Task: estimate the RPBE result for a 5-atom Ru cluster on bare θ-TaN(0001), ending in Ta (lowest form found, unreacted with the surface) (remark: the same calculation in r2SCAN+rVV10 missed its lab check; a larger cell may hold a lower, longer shape).
Answer: Eb = [n E_adatom/slab − E_cluster/slab − (n − 1) E_slab]/n -0.37 eV, detachment energy of one atom to an isolated adatom -0.42 eV, energy per metal atom referenced to the bulk phase of the metal -0.18 eV, Eb/n relative to isolated gas-phase atoms (positive = bound) 6.16 eV and splitting energy into 3-atom + 2-atom adsorbed clusters -0.47 eV

Q: What does r²SCAN give for an O atom (bonded to 2 In and 2 Zn; 2.89 Å from the defect) at interstitial H (charge +1; as a hydroxyl; nearest metals In at 2.6 Å, In at 2.7 Å, Zn at 3.0 Å, Zn at 3.6 Å and Zn at 3.8 Å) in amorphous InGaZnO₄ with a low mass density of 4.75 g cm⁻³ (remark: not checked against measurements; a learned potential made the glass; without the cell's charged background, about 0.2 eV higher per unit of positive charge; with the core hole its sign may differ)?
A: The O 1s binding energy shift without final-state effects, relative to the O average in the defect-free film is 0.17 eV and the initial-state O 1s core-level binding energy shift relative to the same atom in the defect-free structure is 0.36 eV.

Q: What does HISS give for a Si vacancy near the interface of Si4O5N2 on Si(001) (5.0 Å into the Si from interface 2, at a site bonded to 4 Si, Fermi level at the VBM of Si, against Si) (remark: one site in one model; the defect moves or rebonds away from this site; not checked against measurements)?
A: The formation energy, charge state -1 is 3.95 eV.

Q: What does HSE06//r2SCAN+rVV10 give for an isolated Cu adatom on H-terminated Si(100)-(2×1) (one H per dimer atom) (remark: the same calculation in r2SCAN+rVV10 missed its lab check on barriers; the adatom is metastable, as it's lower once it enters or rearranges the surface; it may sink or react before it hops; it has partly or wholly broken a bond of the surface; may depend on the cell and k-mesh)?
A: The hopping diffusion barrier along the second easiest direction is 0.316 eV.

Q: What does PBE0-D3(BJ) give for gaseous V(NtBu)I3?
A: The interatomic distance between the central vanadium atom and the nitrogen atom of the ligand is 1.582 Å, the interatomic distance between the central vanadium atom and the iodine atom of the ligand is 2.510 Å, the IAO atomic charge at the V centre is 0.86 e and the q_Bader(V), central atom is 1.64 e.

Q: What does r2SCAN+rVV10 on rescaled PBEsol geometries give for the (557) surface of Ir [Fm-3m] (unreconstructed, vicinal to (111)) (remark: not checked against measurements)?
A: The surface energy per unit area is 3.16 J/m2.

Q: What does GGA-PBEsol give for Al-substituted polar orthorhombic HfO₂ with Al on 6.25% of cation sites, having compensating vacancies on 1.56% and uncompensated vacancies on 3.12% of its O sites (stress-free, one quasi-random Hf30Al2O61 cell, single domain, axis 1 the long one and 3 along the polarization as counted from fluorite) (remark: not checked against measurements)?
A: The elastic stiffness C11 is 363 GPa, the elastic stiffness C22 is 373 GPa, the elastic stiffness C33 is 373 GPa, the elastic stiffness C23 is 131 GPa, the elastic stiffness C13 is 118 GPa and the elastic stiffness C12 is 146 GPa.

Task: estimate the B3LYP-D4/C-PCM result for the second intermediate in the aqueous cleavage of the Si-F bond of Si(OH)3-F by water (helped by H3PO4) (3 further explicit waters, etchant at 1 mol/L, associative path; at this point: adduct).
Answer: d(Si–F) for the bond to the leaving group 1.716 Å

Task: estimate the r2SCAN+rVV10//rev-vdW-DF2 result for (CH₃)₃CN on the (110) surface of molybdenum (remark: the same calculation in rev-vdW-DF2 missed its lab check).
Answer: formation energy relative to CH₄(g), NH₃(g) and H₂(g) 0.88 eV

Task: estimate the ωB97M(2)//PBE0-D3(BJ) result for the gas-phase reaction SnCl4(SMe2) → SnCl4 + Me2S (remark: not checked against measurements).
Answer: reaction enthalpy for bond cleavage at 298 K 44.6 kJ/mol

Q: What does rev-vdW-DF2 give for NHNH adsorbed on Rh(111) precovered with 11.9 F per nm² (1.01 nm² cell)?
A: The shortest N-Rh distance (adsorbate N, surface Rh) is 2.05 Å, the maximum N-H bond length within the adsorbate is 1.09 Å and the internal N-N bond length of the adsorbate is 1.20 Å.

Q: What does HSE06-D3(BJ)//r2SCAN+rVV10 with a ωB97M-V cluster correction give for the etch step (*O)3SiF + HCl(g) + H2O(g) → (*O)2SiClF + *OH + H2O(g) (HCl breaking the Si-O back bond, with H2O as the proton's relay) on α-cristobalite SiO2(101) with 4.9 single silanols per nm² (1.63 nm² cell) (remark: r2SCAN+rVV10 missed its lab check on barriers; a lower adsorbed state, with the proton already passed, may exist)?
A: The barrier height ΔE‡ above the adsorbed pre-reaction complex is 1.54 eV.

Q: What does r2SCAN on r2SCAN+rVV10 geometries give for a surface O atom (bonded to 3 Hf, and to Mo of the adsorbate; 1.5 Å below the adsorbate-free surface's top heavy atom) beside the adsorbed product of the step O-MoO2Cl* + H2O → O-MoO2(OH)* + HCl (earlier: MoO2Cl2 binds at O-H and loses Cl as HCl) on hydroxylated (1̄11) surface of monoclinic HfO₂ with 2.3 terminal and 2.3 bridging OH groups per nm² (coverage 0.76 per nm²) (remark: the product may have lower forms)?
A: The Bader atomic charge q(O) in the electronic ground state is -1.32 e and the Bader charge on core-ionised O, counting the hole's positive charge is -0.82 e.

Task: estimate the PBEsol on r2SCAN geometries result for Ag in solid solution in hexagonal titanium diboride [P6/mmm, No. 191] (rich limits set by the pure elements or spontaneous vacancies, ignoring other compounds) (remark: not checked against measurements; may not be converged with the cell's size; this route is in doubt).
Answer: equilibrium Ea for interstitial diffusion from the ground-state site, Ti-rich 8.10 eV and equilibrium Ea for interstitial diffusion from the ground-state site, B-rich 10.26 eV

Task: estimate the HSE06 ΔSCF on r2SCAN geometries result for an O atom (neighbours Zn at 1.98 Å (which has 4 O), In at 2.14 Å (5 O), In at 2.20 Å (5 O), In at 2.27 Å (6 O); 2.69 Å from the defect) at an O vacancy holding one H (charge +1; as H on metal; the missing O was bonded to 3 In and 1 Ga; nearest metals Ga at 1.8 Å, In at 2.2 Å, In at 2.3 Å, In at 2.3 Å and In at 3.4 Å) in amorphous In-Ga-Zn oxide (In:Ga:Zn = 5:1:3) (remark: not checked against measurements; a learned potential made the glass; without the cell's charged background, about 0.2 eV higher per unit of positive charge).
Answer: O 1s core-level binding energy shift relative to the O average in the defect-free film 0.13 eV

Q: What does r2SCAN+rVV10 give for MoO2Cl2 adsorbed on a full inhibitor layer of bis(dimethylamino)dimethylsilane (bound by SiMe2(NMe2)2 + H* → SiC4H12N* + C2H7N; 2.3 per nm²), less one molecule per cell, on hydroxylated monoclinic ZrO2(-111), with 4.5 bridging OH per nm² (1.33 nm² cell)?
A: The shortest Cl–Zr distance between the molecule and the surface (Cl in the molecule, Zr in the surface) is 2.70 Å, the shortest O–Zr distance between the molecule and the surface (O in the molecule, Zr in the surface) is 2.25 Å, the shortest Mo–O distance between the molecule and the surface (Mo in the molecule, O in the surface) is 2.01 Å, the height of the precursor's Mo relative to the undisturbed layer's topmost non-H atom is -2.0 Å and the total Bader charge of the adsorbed molecule is -0.29 e.